Compound & Symmetry & Method & Result \\
\hline
tetragonal Zn$_{12}$TiHf$_3$ & P4/mmm & r2SCAN & mean atomic volume 15.7 A^3/atom \\
cubic potassium perchlorate & - & r2SCAN shifted to the HSE06 gap & direct absorption onset at α = 10 μm⁻¹ 9.10 eV; direct-transition absorption coefficient α(589 nm) 0.00 per μm; ideal solar cell efficiency for a 0.5 μm thick absorber with direct absorption only 0.0 % \\
triclinic W$_3$AlO$_8$ & P$\bar{1}$ & r2SCAN+U & ⟨q$_{Bader}$⟩(Al) 2.60 e; ⟨q$_{Bader}$⟩(W) 2.62 e; ⟨q$_{Bader}$⟩(O) -1.31 e \\
Mg8RhAg2 & C2/m & r2SCAN & L* 87; a* value -3; CIELAB b* (+ yellow, − blue) -1; C* (CIELAB color) 4 \\